Calculated properties

EAM (force field) gives the (101) surface of L10 PdPt in P4/mmm (4.6 Å film) a surface energy of 1.90 J/m².

PET-OMAD-S (machine-learned potential) gives the (010) facet of CGe₂Si₂Sn in #44 (t_film = 7.7 Å) a surface energy of 1.05 J/m².